formula	case	functional	remark	areal density of contacts from the film's Hf to the electrode's Pt [per nm²]	shortest length of contacts from the film's Hf to the electrode's Pt [Å]	mean length of contacts from the film's Hf to the electrode's Pt [Å]	areal density of contacts from the film's Zr to the electrode's Pt [per nm²]	shortest length of contacts from the film's Zr to the electrode's Pt [Å]	mean length of contacts from the film's Zr to the electrode's Pt [Å]
slab of Pca2_1 Hf0.5Zr0.5O2(111) in contact on both sides with the (111) surface of short-circuited platinum electrodes	6 cation planes thick, ordered alloy, fcc Pt strained to fit the film, abrupt single-domain model, polarization counted from cubic fluorite, with 1 O removed for each outermost cation at its top interface, polarized toward the top interface, at the interface that the polarization points toward	r2SCAN+rVV10	not checked against measurements; an electrode reconstructed; the film became polar in the plane at an interface	24.3	2.57	3.08	17.7	2.64	2.73